amorphous-phase InGaZnO4, In atom (bonded to 5 O; to 6 O without the defect; 2.45 Å from the defect) at an O vacancy holding one H (charge +1; as H on metal; the missing O was bonded to 1 In, 1 Ga and 2 Zn; nearest metals Ga at 1.9 Å, Zn at 2.3 Å, Zn at 2.4 Å, In at 2.5 Å and Zn at 3.2 Å)
functional: HSE06 on r2SCAN geometries
remark: such values missed their lab check, which had only other elements; a learned potential made the glass
QCC C_Q for In-115: -273 MHz